{"compound": "RbSiNH4F14", "space_group": "No. 82", "method": "evGW0", "calculated band gap [eV]": 11.38}
{"compound": "Ba3MnAsF5", "space_group": "No. 186", "method": "r2SCAN+U", "density [g/cm³]": 4.89, "energy above competing phases [meV/atom]": 69}
{"compound": "Sc3HfIrPt3BiSb3 (10-11) surface", "space_group": "No. 160", "method": "DFT-PBEsol", "remark": "may be polar", "surface energy [J/m²]": 1.54}
{"compound": "half-Heusler ScPdBi", "space_group": "F-43m", "method": "hybrid DFT (HSE06)", "calculated least direct gap [eV]": 0.58}
{"compound": "CaNiN2", "space_group": "No. 123", "method": "DFT (r2SCAN)", "largest atomic moment [μB]": 0.58, "lead of parallel spins over the best other order [meV per magnetic atom]": -32.3}
{"compound": "Sr4CoN3", "space_group": "No. 131", "method": "DFT (r2SCAN)", "formation energy [eV per atom]": -0.65}
{"compound": "AuCrF3", "space_group": "C2/m", "method": "r2SCAN+U", "volume [Å³ per atom]": 17.0}
{"compound": "RaRhCuH6", "space_group": "P212121", "method": "DFT (r2SCAN)", "magnetic moment [μB per atom]": 0.00}
{"compound": "CdTh3Pa2Te4", "space_group": "No. 123", "method": "r2SCAN+rVV10", "volume [Å³ per atom]": 27.9}
{"compound": "KBe16Sb5O28", "space_group": "No. 35", "method": "DFT (r2SCAN)", "density [g/cm³]": 4.50, "energy above competing phases [meV/atom]": 7, "cohesive energy [eV/atom]": 5.52}
{"compound": "Ag2InSbO6", "space_group": "No. 73", "method": "r2SCAN+rVV10", "density [g/cm³]": 7.01, "energy above competing phases [meV/atom]": 87, "cohesive energy [eV/atom]": 3.95}
{"compound": "Np2Pt2Bi", "space_group": "No. 127", "method": "DFT (r2SCAN)", "magnetic moment [μB per atom]": 0.00}